At the r2SCAN+rVV10 level, the short-circuited MoN(0001)/Pca2_1-ZrO2(001)/MoN(0001) heterostructure with each electrode terminated by its Mo plane (8 cation planes thick, NiAs-type MoN strained to fit the film, abrupt single-domain model, polarization counted from cubic fluorite, planes counted from the interface that the polarization points away from) (remark: not checked against measurements; the electrode is strained by up to 7.6%) shows a g(EF) for cation layer 1 of 0.049 per eV per cation, a g(EF) for cation layer 2 of 0.0036 per eV per cation, a g(EF) for cation layer 3 of 0.00022 per eV per cation, a g(EF) for cation layer 4 of 1.4e-05 per eV per cation, a g(EF) for cation layer 5 of 4.9e-05 per eV per cation and a g(EF) for cation layer 6 of 0.00033 per eV per cation.
At the r2SCAN+rVV10 level, the short-circuited TiN(111)/Pca2_1-Hf0.5Zr0.5O2(001)/TiN(111) heterostructure with each electrode terminated by its Ti plane (8 cation planes thick, ordered alloy, rock-salt TiN strained to fit the film, abrupt single-domain model, polarization counted from cubic fluorite, polarized from bottom to top, with one O vacancy in the outermost layer at the bottom interface, one per 79 Å², neutral cell, planes counted from the interface that the polarization points away from) (remark: not checked against measurements; the film became distorted at an interface) shows a g(EF) for cation layer 1 of 0.26 per eV per cation, a g(EF) for cation layer 2 of 0.015 per eV per cation, a g(EF) for cation layer 3 of 0.0021 per eV per cation, a g(EF) for cation layer 4 of 0.00037 per eV per cation, a g(EF) for cation layer 5 of 0.0013 per eV per cation and a g(EF) for cation layer 6 of 0.016 per eV per cation.
According to r2SCAN+rVV10, the short-circuited TiN(111)/Pca2_1-ZrO2(001)/TiN(111) heterostructure with each electrode terminated by its Ti plane (4 cation planes thick, rock-salt TiN strained to fit the film, abrupt single-domain model, polarization counted from cubic fluorite, polarity named as it started, planes counted from the interface that the polarization points away from) (remark: not checked against measurements; the film distorted out of its phase) has a g(EF) for cation layer 1 of 0.22 per eV per cation, a g(EF) for cation layer 2 of 0.026 per eV per cation, a g(EF) for cation layer 3 of 0.055 per eV per cation and a g(EF) for cation layer 4 of 0.34 per eV per cation.
According to r2SCAN+rVV10, a shorted SrRuO3(001)/BaTiO3(001)/SrRuO3(001) MFM stack (tetragonal P4mm ferroelectric, SrO electrode termination) (13 cation planes thick, ending in TiO2, cubic perovskite SrRuO3 strained to fit the film, abrupt single-domain model, planes counted from the interface that the polarization points away from) (remark: not checked against measurements) has a g(EF) for cation layer 1 of 0.045 per eV per cation, a g(EF) for cation layer 2 of 0.0015 per eV per cation, a g(EF) for cation layer 3 of 0.0020 per eV per cation, a g(EF) for cation layer 4 of 3.8e-05 per eV per cation, a g(EF) for cation layer 5 of 0.00013 per eV per cation and a g(EF) for cation layer 6 of 1.9e-06 per eV per cation.
According to r2SCAN+rVV10, a shorted capacitor of polar (Pca21) Hf0.5Zr0.5O2 (001) between Mo(110) electrodes (8 cation planes thick, ordered alloy, bcc Mo strained to fit the film, abrupt single-domain model, polarization counted from cubic fluorite, with 1/2 O removed and 1/2 F added for each outermost cation at its top interface, polarized toward the top interface, planes counted from the interface that the polarization points away from) (remark: not checked against measurements) has a g(EF) for cation layer 1 of 0.092 per eV per cation, a g(EF) for cation layer 2 of 0.0051 per eV per cation, a g(EF) for cation layer 3 of 0.00026 per eV per cation, a g(EF) for cation layer 4 of 2.3e-05 per eV per cation, a g(EF) for cation layer 5 of 5.1e-05 per eV per cation and a g(EF) for cation layer 6 of 0.00064 per eV per cation.
According to r2SCAN+rVV10, a wurtzite-structured GaN(0001) thin film with titanium-terminated TiB2(0001) top and bottom electrodes shorted together (8 cation planes thick, AlB2-type TiB2 strained to fit the film, abrupt single-domain model, planes counted from the interface that the polarization points away from) (remark: not checked against measurements; the electrode is strained by up to 5.2%) has a g(EF) for cation layer 1 of 0.037 per eV per cation, a g(EF) for cation layer 2 of 0.0029 per eV per cation, a g(EF) for cation layer 3 of 0.00046 per eV per cation, a g(EF) for cation layer 4 of 7.5e-05 per eV per cation, a g(EF) for cation layer 5 of 0.00012 per eV per cation and a g(EF) for cation layer 6 of 0.00080 per eV per cation.
At the r2SCAN+rVV10 level, a shorted capacitor of wurtzite AlN (0001) between Mo(110) electrodes (8 cation planes thick, bcc Mo strained to fit the film, abrupt single-domain model, planes counted from the interface that the polarization points away from) (remark: not checked against measurements) shows a g(EF) for cation layer 1 of 0.0087 per eV per cation, a g(EF) for cation layer 2 of 0.00066 per eV per cation, a g(EF) for cation layer 3 of 6.7e-05 per eV per cation, a g(EF) for cation layer 4 of 1.1e-05 per eV per cation, a g(EF) for cation layer 5 of 5.4e-05 per eV per cation and a g(EF) for cation layer 6 of 0.00049 per eV per cation.
At the r2SCAN+rVV10 level, a shorted capacitor of tetragonal (P4mm) PbZr0.5Ti0.5O3 (001) between Al(001) electrodes (17 cation planes thick, ending in (Zr,Ti)O2, ordered alloy, fcc Al strained to fit the film, abrupt single-domain model, planes counted from the interface that the polarization points away from) (remark: not checked against measurements) shows a g(EF) for cation layer 1 of 0.15 per eV per cation, a g(EF) for cation layer 2 of 0.0088 per eV per cation, a g(EF) for cation layer 3 of 0.21 per eV per cation, a g(EF) for cation layer 4 of 0.0025 per eV per cation, a g(EF) for cation layer 5 of 0.072 per eV per cation and a g(EF) for cation layer 6 of 0.00028 per eV per cation.
At the r2SCAN+rVV10 level, a (001)-oriented tetragonal BaTiO3 film (P4mm) sandwiched between shorted oxygen-terminated RuO2(110) electrodes (11 cation planes thick, ending in TiO2, rutile RuO2 strained to fit the film, abrupt single-domain model, planes counted from the interface that the polarization points away from) (remark: not checked against measurements) shows a g(EF) for cation layer 1 of 0.077 per eV per cation, a g(EF) for cation layer 2 of 0.0016 per eV per cation, a g(EF) for cation layer 3 of 0.0016 per eV per cation, a g(EF) for cation layer 4 of 3.6e-05 per eV per cation, a g(EF) for cation layer 5 of 0.00011 per eV per cation and a g(EF) for cation layer 6 of 1.6e-06 per eV per cation.
At the r2SCAN+rVV10 level, a zero-bias (short-circuit) wurtzite Al0.67Sc0.33N(0001) capacitor with two SrO-terminated SrIrO3(001) contacts (8 cation planes thick, ordered alloy with zigzag chains of the rarer cation, cubic perovskite SrIrO3 strained to fit the film, single domain, polarity named as it started, planes counted from the interface that the polarization points away from) (remark: not checked against measurements; the electrode is strained by up to 5.1%; the film didn't stay uniform, so its phase and any polarization are only the starting ones; an electrode reconstructed; an interface reacted) shows a g(EF) for cation layer 1 of 0.0042 per eV per cation, a g(EF) for cation layer 2 of 0.00036 per eV per cation, a g(EF) for cation layer 3 of 5.8e-05 per eV per cation, a g(EF) for cation layer 4 of 1.4e-05 per eV per cation, a g(EF) for cation layer 5 of 3.2e-05 per eV per cation and a g(EF) for cation layer 6 of 0.00014 per eV per cation.
At the r2SCAN+rVV10 level, the Mo/o-ZrO2/Mo stack in short circuit ((001)-oriented Pca2_1 film, (110)-oriented metal) (8 cation planes thick, bcc Mo strained to fit the film, abrupt single-domain model, polarization counted from cubic fluorite, planes counted from the interface that the polarization points away from) (remark: not checked against measurements) shows a g(EF) for cation layer 1 of 0.090 per eV per cation, a g(EF) for cation layer 2 of 0.0054 per eV per cation, a g(EF) for cation layer 3 of 0.00029 per eV per cation, a g(EF) for cation layer 4 of 2.8e-05 per eV per cation, a g(EF) for cation layer 5 of 4.5e-05 per eV per cation and a g(EF) for cation layer 6 of 0.00063 per eV per cation.
According to r2SCAN+rVV10, a shorted capacitor of polar (Pca21) Hf0.5Zr0.5O2 (111) between Ru(0001) electrodes (6 cation planes thick, ordered alloy, hcp Ru strained to fit the film, abrupt single-domain model, polarization counted from cubic fluorite, with Nb in place of all the outermost cations and 1/2 O added for each outermost cation at its top interface, polarized away from the top interface, planes counted from the interface that the polarization points away from) (remark: not checked against measurements) has a g(EF) for cation layer 1 of 0.17 per eV per cation, a g(EF) for cation layer 2 of 0.0061 per eV per cation, a g(EF) for cation layer 3 of 0.00030 per eV per cation, a g(EF) for cation layer 4 of 0.00035 per eV per cation, a g(EF) for cation layer 5 of 0.0064 per eV per cation and a g(EF) for cation layer 6 of 0.13 per eV per cation.
At the r2SCAN+rVV10 level, a w-AlN(0001) capacitor (Ta(110) electrodes, shorted, V = 0) (8 cation planes thick, bcc Ta strained to fit the film, abrupt single-domain model, planes counted from the interface that the polarization points away from) (remark: not checked against measurements) shows a g(EF) for cation layer 1 of 0.013 per eV per cation, a g(EF) for cation layer 2 of 0.00085 per eV per cation, a g(EF) for cation layer 3 of 9.2e-05 per eV per cation, a g(EF) for cation layer 4 of 1.5e-05 per eV per cation, a g(EF) for cation layer 5 of 5e-05 per eV per cation and a g(EF) for cation layer 6 of 0.00038 per eV per cation.
According to r2SCAN+rVV10, a shorted capacitor of wurtzite AlN (0001) between Ti-ended TiC(111) electrodes (8 cation planes thick, rock-salt TiC strained to fit the film, abrupt single-domain model, planes counted from the interface that the polarization points away from) (remark: not checked against measurements) has a g(EF) for cation layer 1 of 0.0081 per eV per cation, a g(EF) for cation layer 2 of 0.00057 per eV per cation, a g(EF) for cation layer 3 of 5.5e-05 per eV per cation, a g(EF) for cation layer 4 of 9e-06 per eV per cation, a g(EF) for cation layer 5 of 3.5e-05 per eV per cation and a g(EF) for cation layer 6 of 0.00055 per eV per cation.
According to r2SCAN+rVV10, an MFM capacitor at 0 V (ferroelectric: Pca21 ZrO2 (111), both electrodes: Si-terminated CoSi2 (111)) (6 cation planes thick, fluorite-type CoSi2 strained to fit the film, abrupt single-domain model, polarization counted from cubic fluorite, planes counted from the interface that the polarization points away from) (remark: not checked against measurements) has a g(EF) for cation layer 1 of 0.031 per eV per cation, a g(EF) for cation layer 2 of 0.0016 per eV per cation, a g(EF) for cation layer 3 of 0.00010 per eV per cation, a g(EF) for cation layer 4 of 0.00032 per eV per cation, a g(EF) for cation layer 5 of 0.0089 per eV per cation and a g(EF) for cation layer 6 of 0.14 per eV per cation.
According to r2SCAN+rVV10, the Co/o-Hf0.5Zr0.5O2/Co stack in short circuit ((111)-oriented Pca2_1 film, (0001)-oriented metal) (6 cation planes thick, ordered alloy, hcp Co strained to fit the film, abrupt single-domain model, polarization counted from cubic fluorite, planes counted from the interface that the polarization points away from) (remark: not checked against measurements) has a g(EF) for cation layer 1 of 0.038 per eV per cation, a g(EF) for cation layer 2 of 0.0023 per eV per cation, a g(EF) for cation layer 3 of 0.00013 per eV per cation, a g(EF) for cation layer 4 of 0.00021 per eV per cation, a g(EF) for cation layer 5 of 0.0036 per eV per cation and a g(EF) for cation layer 6 of 0.076 per eV per cation.
According to r2SCAN+rVV10, a short-circuited V(001)/PbTiO3(001)/V(001) capacitor with a tetragonal P4mm film (16 cation planes thick, ending in TiO2 below and PbO above, bcc V strained to fit the film, abrupt single-domain model, polarized toward the top interface, planes counted from the interface that the polarization points away from) (remark: not checked against measurements; the electrode is strained by up to 7.9%) has a g(EF) for cation layer 1 of 0.38 per eV per cation, a g(EF) for cation layer 2 of 0.0076 per eV per cation, a g(EF) for cation layer 3 of 0.13 per eV per cation, a g(EF) for cation layer 4 of 0.0012 per eV per cation, a g(EF) for cation layer 5 of 0.090 per eV per cation and a g(EF) for cation layer 6 of 0.00078 per eV per cation.
According to r2SCAN+rVV10, a shorted capacitor of monoclinic (P21/c) Hf0.5Zr0.5O2 (001) between Si-ended CoSi2(001) electrodes (8 cation planes thick, ordered alloy, clamped to the polar phase's lattice, twofold axis a along the polar phase's long axis, fluorite-type CoSi2 strained to fit the film, abrupt single-domain model, planes counted from an interface, mean of both sides) (remark: not checked against measurements; the electrode is strained by up to 5.1%) has a g(EF) for cation layer 1 of 0.0655 per eV per cation, a g(EF) for cation layer 2 of 0.00365 per eV per cation, a g(EF) for cation layer 3 of 0.000335 per eV per cation and a g(EF) for cation layer 4 of 1.65e-05 per eV per cation.
According to r2SCAN+rVV10, a wurtzite AlN(0001) capacitor with shorted IrAl(110) electrodes (8 cation planes thick, CsCl-type IrAl strained to fit the film, abrupt single-domain model, polarized from bottom to top, with one N moved from the film's outermost layer into the electrode at the top interface, one per 83 Å², neutral cell, planes counted from the interface that the polarization points away from) (remark: not checked against measurements; the electrode is strained by up to 5.8%) has a g(EF) for cation layer 1 of 0.0050 per eV per cation, a g(EF) for cation layer 2 of 0.00064 per eV per cation, a g(EF) for cation layer 3 of 6.6e-05 per eV per cation, a g(EF) for cation layer 4 of 3.8e-05 per eV per cation, a g(EF) for cation layer 5 of 0.00017 per eV per cation and a g(EF) for cation layer 6 of 0.0022 per eV per cation.
According to r2SCAN+rVV10, a short-circuited V(001)/BaTiO3(001)/V(001) capacitor with a tetragonal P4mm film (16 cation planes thick, ending in TiO2 below and BaO above, bcc V strained to fit the film, abrupt single-domain model, polarized away from the top interface, reached by spontaneous reversal from the opposite polarity, planes counted from the interface that the polarization points away from) (remark: not checked against measurements; the electrode is strained by up to 5.9%) has a g(EF) for cation layer 1 of 0.031 per eV per cation, a g(EF) for cation layer 2 of 0.57 per eV per cation, a g(EF) for cation layer 3 of 0.0062 per eV per cation, a g(EF) for cation layer 4 of 0.48 per eV per cation, a g(EF) for cation layer 5 of 0.0049 per eV per cation and a g(EF) for cation layer 6 of 0.33 per eV per cation.
At the r2SCAN+rVV10 level, a shorted SrMoO3(001)/PbZr0.5Ti0.5O3(001)/SrMoO3(001) MFM stack (tetragonal P4mm ferroelectric, MoO2 electrode termination) (17 cation planes thick, ending in PbO, ordered alloy, cubic perovskite SrMoO3 strained to fit the film, abrupt single-domain model, planes counted from the interface that the polarization points away from) (remark: not checked against measurements) shows a g(EF) for cation layer 1 of 0.025 per eV per cation, a g(EF) for cation layer 2 of 0.019 per eV per cation, a g(EF) for cation layer 3 of 0.0011 per eV per cation, a g(EF) for cation layer 4 of 0.00045 per eV per cation, a g(EF) for cation layer 5 of 3e-05 per eV per cation and a g(EF) for cation layer 6 of 1.4e-05 per eV per cation.
According to r2SCAN+rVV10, a w-Al0.67Sc0.33N(0001) capacitor (Mo(110) electrodes, shorted, V = 0) (10 cation planes thick, ordered alloy with zigzag chains of the rarer cation, bcc Mo strained to fit the film, abrupt single-domain model, planes counted from the interface that the polarization points away from) (remark: not checked against measurements) has a g(EF) for cation layer 1 of 0.042 per eV per cation, a g(EF) for cation layer 2 of 0.0046 per eV per cation, a g(EF) for cation layer 3 of 0.00060 per eV per cation, a g(EF) for cation layer 4 of 7.1e-05 per eV per cation, a g(EF) for cation layer 5 of 1.7e-05 per eV per cation and a g(EF) for cation layer 6 of 3.1e-05 per eV per cation.
At the r2SCAN+rVV10 level, a short-circuited Pd(001)/KNbO3(001)/Pd(001) capacitor with a tetragonal P4mm film (17 cation planes thick, ending in KO, fcc Pd strained to fit the film, abrupt single-domain model, planes counted from the interface that the polarization points away from) (remark: not checked against measurements) shows a g(EF) for cation layer 1 of 0.028 per eV per cation, a g(EF) for cation layer 2 of 0.037 per eV per cation, a g(EF) for cation layer 3 of 0.0012 per eV per cation, a g(EF) for cation layer 4 of 0.0034 per eV per cation, a g(EF) for cation layer 5 of 4.9e-05 per eV per cation and a g(EF) for cation layer 6 of 0.00037 per eV per cation.
According to r2SCAN+rVV10, a short-circuited Ag(001)/KNbO3(001)/Ag(001) capacitor with a tetragonal P4mm film (16 cation planes thick, ending in NbO2 below and KO above, fcc Ag strained to fit the film, abrupt single-domain model, polarized toward the top interface, reached by spontaneous reversal from the opposite polarity, planes counted from the interface that the polarization points away from) (remark: not checked against measurements) has a g(EF) for cation layer 1 of 0.54 per eV per cation, a g(EF) for cation layer 2 of 0.0061 per eV per cation, a g(EF) for cation layer 3 of 0.34 per eV per cation, a g(EF) for cation layer 4 of 0.0030 per eV per cation, a g(EF) for cation layer 5 of 0.10 per eV per cation and a g(EF) for cation layer 6 of 0.00074 per eV per cation.